crystal, space group, method, remark, energy relative to the composition-weighted average of Sr₂CoVO₆ and Ba₂CoVO₆ in their Fm-3m forms [meV/atom]
BaCoO₆SrV, "F-43m, No. 216", DFT-PBEsol, doubtful: the cell and its end members may not have kept one structure, 3.581